Q: What does r2SCAN+rVV10 with HSE06 band edges give for 1L-BiOCl in contact with NbN (100) (remark: this method failed a lab check: a barrier's change between two contacts, against spectra)?
A: The n-type Schottky barrier is -0.735 eV.

Task: estimate the r²SCAN result for HfZr2Pt (P4/mmm).
Answer: platinum electric field gradient (Vzz) -21.4 ×10²¹ V/m² and EFG asymmetry parameter η at the Pt site 0.00

Task: estimate the r2SCAN+rVV10 with HSE06 band edges result for monolayer Bi2Se3 on NiSi2(111) (remark: this method failed a lab check: a barrier's change between two contacts, against spectra).
Answer: n-type Schottky barrier -0.931 eV

Task: estimate the r2SCAN with spin–orbit coupling result for TlCrVCl6 (P-31c).
Answer: orbital contribution to the Cr magnetic moment with spins oriented along the c axis -0.017 μ_B and orbital magnetic moment of chromium with spins along [1 −1 0] -0.018 μ_B

Q: What does r²SCAN give for ordered Ta0.5Nb2.5Ir (P-4m2)?
A: The Ir NQCC (absolute value) is 40.4 MHz and the highest-frequency Ir NQR line is 21.0 MHz.

Q: What does r2SCAN with HSE06 band edges give for substitutional nickel on the silver site in BaAgSF (P4/nmm) (at the allowed chemical potentials that minimize its formation energy) (remark: further charges may be stable)?
A: The formation energy at the VBM for charge state +3 is 0.00 eV.

Q: What does r2SCAN with HSE06 band edges give for Nb on Mo's site in scheelite-type BaMoO4 (I41/a) (in the growth that favours it most)?
A: The formation energy at the VBM for charge state +2 is -0.34 eV, the formation energy at the VBM for charge state 0 is 1.93 eV and the formation energy at the VBM for charge state -1 is 3.73 eV.

Q: What does r²SCAN give for La4Ir (I4_1/amd)?
A: The lanthanum electric field gradient (Vzz) is 6.70 ×10²¹ V/m², the EFG asymmetry parameter η at the La site is 0.79, the highest-frequency La NQR line is 6.68 MHz, the iridium electric field gradient (Vzz) is -54.5 ×10²¹ V/m² and the EFG asymmetry parameter η at the Ir site is 0.00.